Calculated properties

Crystal & Symmetry & Functional & Remark & Volume [A^3/atom] \\
\hline
RuCaBa$_2$O$_6$ & No. 87 & MACE-MPA-0 (machine-learned potential) & not the ground state & 15.0 \\